Task: estimate the anisotropic Eliashberg theory in PBEsol, with spin-orbit coupling result for InPb3 (Pm-3m).
Answer: Tc (anisotropic Eliashberg + SOC) 7.8 K

Task: estimate the anisotropic Eliashberg theory in PBEsol, with spin-orbit coupling result for PdTh2C2 (I4/mmm).
Answer: Tc (anisotropic Eliashberg + SOC) 0.2 K

Task: estimate the anisotropic Eliashberg theory in PBEsol, with spin-orbit coupling result for BaHg (Pm-3m).
Answer: Tc (anisotropic Eliashberg + SOC) 0.3 K